At the r2SCAN+rVV10 level, the reaction Hf(NMe2)4 → C8H23HfN4* + H* (by C-H scission; Hf(NMe2)4 = tetrakis(dimethylamido)hafnium) at a full inhibitor layer of methoxytrimethylsilane (bound by SiMe3(OMe) → SiC4H11O* + ½ H2; 2.5 per nm²), less one molecule per cell, on clean (0001) facet of Ru (1.57 nm² surface unit cell) (remark: not checked against measurements; no path to this product was searched; the inhibitors move aside, over an unknown barrier) shows a reaction energy from the separated reactants to the adsorbed products of -2.08 eV.